First-principles data

Within r²SCAN, GaRhNb in P-6m2, hexagonal is found to have a colour CIELAB (L*) of 81, a colour CIELAB (a*) of 1, a colour CIELAB (b*) of 1 and a colour CIELAB (C*) of 1.

Within r²SCAN, PtLa2Ge3 in Pmm2, orthorhombic is found to have a states at Fermi level with spin-orbit coupling of 0.41 per eV per atom.

Zn4CsAs3 in P4/mmm, tetragonal was studied in HSE, where its calculated band gap equals 0.59 eV.

YPd4Ga8 in I4/mmm was studied in r²SCAN, where its states at the Fermi level per eV per atom of its element (Y 4d) equals 0.66, its states at the Fermi level per eV per atom of its element (Pd 4d) equals 0.21, its states at the Fermi level per eV per atom of its element (Ga 4s) equals 0.059 and its states at the Fermi level per eV per atom of its element (Ga 4p) equals 0.17.

Zn2Ag4MgLa in R-3m, rhombohedral was studied in r²SCAN, where its unscreened plasma energy of free electrons equals 5.39 eV, its least unscreened plasma energy over polarisations equals 4.02 eV, its lowest plasmon equals 9.06 eV, its plasmonic quality −ε1/ε2 at 633 nm equals 1.2, its sunlight absorbed by an opaque piece equals 26 % and its daylight through a 10 nm film equals 37 %.

C6H8O4 in P-1, triclinic was studied in r2SCAN+rVV10 shifted to the HSE06 gap, where its refractive index at 589 nm (at 37° from a) equals 1.47, its refractive index at 589 nm (at 25° from c) equals 1.68 and its refractive index at 589 nm (at 34° from b) equals 1.85.

TcPuBa2O6 in Fm-3m, cubic was studied in HSE, where its calculated least direct gap equals 2.76 eV.

Within r²SCAN, AlZnPt2 in I4/mmm, tetragonal is found to have a wavelength (dip in reflectance) of 490 nm and a reflectance (dip in reflectance) of 40 %.